Calculations on IrAsTe(100) (Pmn21) (5.9 Å film) with PBEsol yield a work function φ of 4.94 eV.

Calculations on oxygen incorporated on the nitrogen sublattice (ON) in La4NS3Cl3 (P63mc) (1 in 4) with HSE06 yield a calculated largest energy gap near the Fermi level of 3.932 eV and a calculated highest occupied to lowest unoccupied eigenvalue gap of 0.000 eV.